LDA gives CuAl2-type CrSb₂ (FM ordering) (remark: doubtful: it includes the strain energy of another functional's geometry) a heat of formation of 0.20 eV per atom.
PBE+D3(BJ) gives RbCd2AsS (I-4m2) (remark: doubtful: it includes the strain energy of another functional's geometry) a heat of formation of -0.44 eV per atom.